Ir deposition on an Ir(111) substrate by thermal ALD with sequential exposures to Ir(CH₂CHCH₂)₃ and then O₂, doses: 10 Pa for 2 s then 100 Pa for 10 s, with 5 s purges; a mean-field microkinetic model on rev-vdW-DF2 (worse than guessing on published processes) (remark: this model missed its lab check; the precursor already loosens a ligand as it lands; the model has no sink for the precursor's carbon, so any that stays limits growth; self-limited growth, with solid C favoured; not yet steady); net growth per cycle of iridium at a deposition temperature of 100 °C 0.59 atoms/nm²